Calculated properties

r²SCAN predicts that orthorhombic Cd3 Mg1 Se1 Te3 (space group Pmm2, No. 25) has a volume of 33.0 A^3/atom.
PBEsol gives triclinic Cd1 P3 Sb1 Si2 Zn1 (space group P1, No. 1) (at 8 GPa) a volume of 19.9 A^3/atom.
r²SCAN gives monoclinic ordered Sn0.5Si0.5O2 (space group P2/c, No. 13) an incompressibility of 255 GPa.
PET-OMat-S+D3(BJ) (machine-learned potential) gives Bi2Se5 (space group Fdd2) an E_form of -0.10 eV/atom.
LDA+U gives cubic aluminum vanadate (space group F-43m, No. 216) a volume of 21.0 A^3/atom.
HSE06 gives tetragonal As4 Ca2 Ge1 Sn1 (space group I-4, No. 82) an electron effective mass m* of 1.40 m_e.
HSE06 predicts that scheelite SrWO4 (space group I41/a) has a volume of 14.9 A^3/atom.
SevenNet-l3i5 (machine-learned potential) predicts that stannite Ag2CoSnS4 (+0.8% biaxial strain parallel to (100)) has a volume of 23.1 A^3/atom.
HSE06 gives orthorhombic ordered YSb0.2P0.8 (space group Immm, No. 71) (applied [010]–[001] shear of +2.25%) a calculated electronic band gap of 0.00 eV.
LDA predicts that tetragonal intermetallic Mg2ScAg (space group P4mm, No. 99) has a DOS within ~0.2 eV of E_F of 0.593 states/eV per atom and an avg. Fermi velocity v_F of 4.451 10⁵ m/s.
rVV10 predicts that monoclinic Cl4 In1 Mo1 O1 (space group C2, No. 5) has a volume of 23.7 A^3/atom.
LDA gives rock-salt GaTe (space group Fm-3m) (-3% uniaxial strain along [111], other dimensions held) a lowest q = 0 optical phonon frequency ν_opt (minus sign if imaginary) of 100.1 cm⁻¹.